First-principles data

Within DFT-r2SCAN, In₂PAs in P4̄m2 (ε_biax = -1% in the (110) plane) is found to have a computed Eg (direct) of 0.333 eV.

Within rigid-ion Morse (force field), TiGeO4 in P-4m2 is found to have a cell volume per atom of 11.0 Å^3/atom.

IrMoNi2Si4 in Pm was studied in PET-OMat-S (machine-learned potential), where its B0 equals 175 GPa.

Within PET-OMat-S (machine-learned potential), BaCaMn2O6 in Fm-3m (remark: not the ground state) is found to have a lowest ω_opt(Γ) (< 0 if imaginary) of -161.9 cm⁻¹.

Within DFT-PBE, Zn₄S₃Se in P3m1 (+2% axial strain in the [112̄0] direction) is found to have a harmonic average of the effective mass of holes over crystal directions of 0.382 m_0.

Within PET-OMat-S (machine-learned potential), CoCrTe4 in P21/c is found to have a B0 of 80 GPa.

Pb2Ge2Se3Te3 in Cm (+3% biaxial strain in the (001) plane) was studied in rVV10, where its longest Te–X distance (X = first-shell neighbor) equals 3.699 Å and its (001) out-of-plane strain equals -4.521 %.

In2Ga2SiO8 in C2/m was studied in PBE0@PBE, where its computed band gap Eg equals 4.30 eV.

ZnSiN₂ in R3m (pressurized to 10 GPa) was studied in DFT-r2SCAN, where its cell volume per atom equals 10.0 Å^3/atom.

Within DFT (LDA), TaNb₅N₆ in Cm is found to have an E_f of -1.55 eV per atom.

Within DFT-r2SCAN, ScZrGa₂ in Pmmm (ε_biax = +2% in the (001) plane) is found to have an electronic density of states near the Fermi level (within about 0.2 eV) of 0.631 states/eV per atom and a ⟨vF⟩ of 3.942 10⁵ m/s.

Within SevenNet-l3i5 (machine-learned potential), Sc₃Tl in Pm3̄m is found to have a B0 of 70 GPa.